* InScO₃ in R3c, biaxial ε∥ = -4.5%, (0001) plane: PBE (remark: without LO-TO splitting) maximum zone-center phonon frequency (no LO-TO splitting) 664 cm⁻¹
* FeCo₂Cs₅O₆ in I4̄2d: r²SCAN magnetic moment per atom 0.07 μB/atom
* NbTaC₂ in P4/mmm: r²SCAN θD from elastic constants 641.4 K
* ScYBN₃ in Imm2: SCAN me* 0.42 m_0
* NiGeS₂ in P3̄m1, constrained to the NiPtS₂ lattice: PBEsol mean NN distance 2.395 angstrom, ⟨d⟩ from the Ge site to its 8 NNs 2.570 angstrom
* Te₁₁Se in C2, biaxial ε∥ = -2%, (001) plane: PBEsol atomic volume 31.1 Å³ per atom
* InAlSc₂N₄ in Pmm2: PET-OMat-S (machine-learned potential) atomic volume 11.2 Å³ per atom
* YVCoCu in Amm2: PBE density of states N(E) averaged over approximately EF ± 0.2 eV 0.751 states/eV per atom, mean carrier speed at the Fermi energy 1.794 10⁵ m/s
* La2YTi3O9 in P-3m1, at 8 GPa: PET-OMat-S (machine-learned potential) atomic volume 11.7 Å³ per atom
* HfZr2Ni3 in Amm2, +3.6% uniaxial strain along [100]: PBE first-shell Zr bond distance (max.) 2.734 angstrom, mean transverse normal strain -1.392 %
* CdPbS₂ in R3̄m: TPSS computed band-gap energy 1.04 eV
* TaVCN in P3m1: TPSS computed band-gap energy 0.00 eV
* Mo₂W₂S₇Te in P3m1, biaxial ε∥ = +0.75%, (0001) plane: GFN1-xTB (tight binding) computed minimum direct band gap 0.636 eV
* AlScLa₂O₆ in P4/mmm, at p = 6 GPa: r²SCAN a 3.910 angstrom, c 7.687 angstrom, theoretical density 6.299 g/cc, mean NN distance 2.056 angstrom, shortest Sc nearest-neighbour distance 1.955 angstrom, first-shell Sc bond distance (max.) 2.046 angstrom
* NbTiBa₂O₆ in P4/mmm: PBE (remark: doubtful: it includes the strain energy of another functional's geometry) formation energy -2.95 eV atom⁻¹
* Cu₃AsSe₄ in I4̄2m, +3% strain along [100], no Poisson relaxation: r²SCAN computed band-gap energy 0.00 eV; vs expt.: unstrained Cu3AsSe4 (I-42m): band gap = 0.88 eV (298 K)
* monoclinic aluminum niobate in C2/m, biaxial ε∥ = +3%, (100) plane: HSE06@PBE computed minimum direct band gap 5.576 eV
* VNbTi₂O₈ in C2/m, at p = 6 GPa: PBEsol density of states N(E) averaged over approximately EF ± 0.4 eV 0.370 states/eV per atom, spin polarization near the Fermi level 71.62 %, maximum local spin moment 1.351 μB
* Ca₃Na₂Te₄ in P4̄3m: PET-OMAD-S (machine-learned potential) (remark: without LO-TO splitting) maximum zone-center phonon frequency (no LO-TO splitting) 226 cm⁻¹
* Pb₂LiO₆I in Fm3̄m, biaxial ε∥ = +1.5%, (111) plane: PET-MAD-S 1.6 (machine-learned potential) atomic volume 13.1 Å³ per atom
* PtLa₂SiO₆ in P4/mmm: PBE computed band-gap energy 0.00 eV
* GaCuSSe in Cc, at p = 2 GPa: PBEsol (remark: doubtful) shortest Ga nearest-neighbour distance 2.290 angstrom
* In₂Sc₃N₅ in I4/mmm, uniaxial strain ∥ [001]: +0.75%: PBE hole effective mass (harmonic mean over directions) 0.537 m_0, E_strain 0.425 meV atom⁻¹, applied uniaxial stress (σ > 0 for tension) 1.615 GPa
* B2 RuTi in Pm3̄m, uniaxial strain ∥ [001]: +3%: LDA (remark: doubtful) E_strain 13.29 meV atom⁻¹
* Sc5InN6 in C2/m: r²SCAN formation energy -1.82 eV atom⁻¹
* rock-salt PbTe in Fm-3m, +1% biaxial strain in the (001) plane: GW (G0W0 from PBEsol) computed band-gap energy 1.08 eV; vs expt.: unstrained PbTe (Fm-3m): band gap = 0.3 eV (298 K)
* TlInClBr in P4mm: PBE (remark: doubtful) hole effective mass (harmonic mean over directions) 0.274 m_0
* CrCuF₅ in Pnma: r²SCAN magnetic moment per atom 0.57 μB/atom
* Ni₉Fe₂Mn in Cmmm: MEAM (force field) modulus of rigidity (Hill average) 84.26 GPa, Young's modulus E in the Hill approximation 219.1 GPa, polycrystalline Poisson's ratio ν (Hill average) 0.300, polycrystalline longitudinal sound velocity 5.877 km/s, isotropic aggregate VS 3.141 km/s, θD from elastic constants 466.1 K
* GaInSeTe in Cm: PBEsol a 17.79 angstrom, b-axis lattice constant 4.153 angstrom, c 8.225 angstrom, theoretical density 6.594 g/cc, mean NN distance 2.813 angstrom, cell angle beta (conventional cell) 103.4 deg
* Pb₂CdCuO₄ in P4mm: rev-vdW-DF2 formation energy -0.97 eV atom⁻¹
* MgZnCd2F8 in Immm: HSE06@PBE computed minimum direct band gap 5.973 eV